First-principles data

Compound, Symmetry, Case, Theory, Remark, Result, experiment
manganese aluminum silicide (Mn2AlSi), "I4/mmm, no. 139", (112) face, r2SCAN, "on (112), next to Mn", barrier to splitting adsorbed H2 in r2SCAN 0.07 eV; transition-state energy for splitting H2 in r2SCAN -0.06 eV, -
thallium copper oxide (TlCu2O2), "Imma, no. 74", (121) face, r2SCAN, -, surface energy 0.64 J/m², -
SrNi4Sn2, I4/mcm, "(110) surface, no spin", PBEsol, -, work function 2.47 eV, -
Al2Ba6O10, "I4/m, no. 87", -, r2SCAN, -, formation energy -2.84 eV per atom, -
orthorhombic Ba2O7P2, -, (111) face, r2SCAN+rVV10, -, surface energy 0.76 J/m², -
ordered Hf0.5Ti0.5C, "R-3m, no. 166", -, PBEsol, -, shear modulus 185 GPa; Young's modulus 447 GPa, -
Ag7Cd4NiGe4S16, P1, -, r2SCANh, -, largest atomic moment 0.94 μB; magnetisation 0.02 T, -
titanium tantalum nitride (TiTaN), "P3m1, no. 156", -, r2SCAN, -, surface energy of the lowest termination of the easiest face at the N-rich limit 2.99 J/m²; work function of the lowest termination of the easiest face at the N-rich limit 3.43 eV, -
potassium mercury tin sulfide (K2HgSnS4), "I-42m, no. 121", -, r2SCAN+rVV10, -, volume 25.1 Å³ per atom, -
Hg2Tl7 intermetallic, "P-3m1, no. 164", -, r2SCAN+rVV10, -, net magnetic moment 0.00 μB per atom, -
iron aluminum germanide (Fe6AlGe), "P4/mmm, no. 123", (100) face, r2SCAN, -, surface energy 2.08 J/m², -
calcium ruthenium phosphide (CaRu2P2), "I4/mmm, no. 139", -, r2SCAN, -, net magnetic moment 0.00 μB per atom, -
Cu3MnP12Si8, "P1, no. 1", -, r2SCAN, -, volume 18.1 Å³ per atom, -
thorium germanide (ThGe), "Pnma, no. 62", (210) face, r2SCAN, -, surface energy 1.08 J/m², -
lithium rhodium germanide (LiRhGe4), "I4/mcm, no. 140", -, r2SCAN+rVV10, -, energy above competing phases 42 meV/atom; states at Fermi level 0.19 per eV per atom, -
wurtzite GaP, -, -, "the study of doping limits (r2SCAN+rVV10, against HSE06's band edges)", -, n-type doping limit below the conduction-band bottom -0.05 eV; p-type doping limit above the valence-band top -0.86 eV, -
GeN3Sr3, "R-3, no. 148", -, HSE06, -, theoretical least direct gap 1.17 eV; theoretical band gap with spin-orbit coupling 0.79 eV, -
Ag8Hg7MoSb8Se16, "P1, no. 1", -, r2SCAN+rVV10, -, formation energy -0.07 eV per atom, -
Mo3Al2N, P4132, (210) surface, r2SCAN, -, work function 4.18 eV, -
Mg2InN, P63/mmc, (0001) surface, RPBE, -, adsorption energy of H by RPBE -0.34 eV, -
cesium calcium iron phosphide (CsCaFe4P4), "P4/mmm, no. 123", (001) face, r2SCAN, -, adsorption energy of O by r2SCAN -0.55 eV; adsorption energy of N by r2SCAN 0.79 eV; adsorption energy of N less that of O by r2SCAN 1.341 eV, -
Ho4Tl5 intermetallic, "P6_3/mcm, no. 193", neutral V_Tl defect, r2SCAN, 4f moments left out, change of the net moment by a vacancy 0.00 μB, -
ordered CdGeSb0.5P1.5, "C2, no. 5", (30-1) face, r2SCAN+rVV10, -, surface energy 0.75 J/m², -
As2CuGa3Te2, "P-4m2, no. 115", Zn_i defect, "r2SCAN+rVV10, against HSE06's band edges", -, "defect's deepest level, from the nearer band edge 0.26 eV", -
Ca7AlRu16O48, Cm, (021) surface, r2SCAN, -, surface energy 0.88 J/m², -
high carnegieite (AlNaO4Si), -, (111) face, r2SCAN+rVV10, may be polar, surface energy 1.53 J/m², -
Ti2ZnAl3 intermetallic, "Cmmm, no. 65", -, r2SCAN, -, net magnetic moment 0.00 μB per atom, -
scandium chromium oxide (Sc3CrO6), "R-3, no. 148", -, r2SCAN+U, -, shear modulus 87 GPa; Young's modulus 227 GPa, -
Li4Ta3NbO12, R3, Sn on Ta's site, "the study of a defect (r2SCAN, against HSE06's band edges, with one trapped carrier's self-interaction removed)", -, "defect's formation energy in mid-gap, under the growth that favours it 0.46 eV", -
lithium bismuth bromide (LiBiBr4), "P2/c, no. 13", -, r2SCAN+rVV10, -, density 5.04 g/cm³; energy above competing phases 20 meV/atom; cohesive energy 2.78 eV/atom, -
cubic Rb2Se, -, -, HSE06, -, theoretical least direct gap 2.96 eV; theoretical band gap with spin-orbit coupling 2.57 eV; density 3.16 g/cm³; energy above competing phases -182 meV/atom, "density = 3.22 g/cm³ (cubic, 298 K)"
lithium manganese oxide (LiMn4O8), "Cm, no. 8", -, r2SCAN+U, -, density 4.31 g/cm³; energy above competing phases 40 meV/atom, -